First-principles data

## Mg2Pt3Si in R-3m, neutral Pt-on-Mg antisite, 24-atom cell, from the pure elements
r2SCAN results
defect formation energy: 1.41 eV

## MgRuNiAl in F-43m, neutral Al_{Ni} center, 32-atom simulation cell, with respect to the elemental phases
PBEsol results
defect formation energy: 0.21 eV

## CaMg₃Zn₈ in Cm, neutral Va_{Zn} center (site 3 of 4), 36-atom simulation cell, with respect to the elemental phases
r2SCAN results
defect formation energy: 0.72 eV

## ordered ZnSe₀.₄Te₀.₆ in Imm2, neutral Liᵢ center, 30-atom simulation cell, with respect to the elemental phases
r2SCAN results
defect formation energy: 0.66 eV